DFT results

Calculations on F-site Cl in alpha-aluminium trifluoride (R-3c) with DFT-HSE06 yield a minimum Cl–F interatomic distance in charge state +2 of 1.66 Å, a Cl displacement from the ideal lattice site, charge state +2 of 1.05 Å, a minimum Cl–Al interatomic distance in charge state +1 of 2.36 Å, a Cl displacement from the ideal lattice site, charge state +1 of 0.76 Å, a minimum Cl–Al interatomic distance in charge state 0 of 2.18 Å and a Cl displacement from the ideal lattice site, charge state 0 of 0.58 Å.